Within r2SCAN+rVV10, a-Te-Ge-Sb (13 at.% Ge and 8 at.% Sb, balance Te) (remark: a learned potential made the glass; this method failed its lab check; its conductivities tend to be low) is found to have a Allen-Feldman thermal conductivity (100 K) of 0.130 W/(m K), a Allen-Feldman thermal conductivity (150 K) of 0.134 W/(m K), a Allen-Feldman thermal conductivity (200 K) of 0.135 W/(m K), a Allen-Feldman thermal conductivity (250 K) of 0.136 W/(m K), a Allen-Feldman thermal conductivity (400 K) of 0.137 W/(m K) and a Allen-Feldman thermal conductivity (500 K) of 0.137 W/(m K). amorphous Si77Al23 oxide was studied in r2SCAN+rVV10 (remark: a learned potential made the glass; the cells have voids; this method failed its lab check; its conductivities tend to be low), where its Allen-Feldman thermal conductivity (100 K) equals 0.458 W/(m K), its Allen-Feldman thermal conductivity (150 K) equals 0.643 W/(m K), its Allen-Feldman thermal conductivity (200 K) equals 0.773 W/(m K), its Allen-Feldman thermal conductivity (250 K) equals 0.868 W/(m K), its Allen-Feldman thermal conductivity (400 K) equals 1.04 W/(m K) and its Allen-Feldman thermal conductivity (500 K) equals 1.10 W/(m K).